{"compound": "orthorhombic In₂Au₂Sr", "space_group": "Pnma", "method": "r²SCAN", "ε″ (interband, 0.5 eV)": 100, "ε″ (interband, 0.75 eV)": 58, "ε″ (interband, 1 eV)": 43, "ε″ (interband, 1.25 eV)": 32, "ε″ (interband, 1.5 eV)": 25, "ε″ (interband, 2 eV)": 12}